Computed values

aluminium nitride, O on the N site adjacent to Ti on the Al site, charge +1, spin 1/2, about Cs symmetry, nucleus: Al with 4 N at 1.88 to 1.89 Å, 3.23 Å from the atom with the most spin / r2SCAN on HSE06 geometries / ²⁷Al C$_{Q}$ -1.44 MHz / atomic spin population (Voronoi partitioning) 0.009 electrons